Simulation summary

formula	symmetry	method	calculated VBM–CBM gap [eV]
RhCu3Be4	Im-3m	r²SCAN	0.00
Mg3ScTi15N20	R3m	r²SCAN	0.00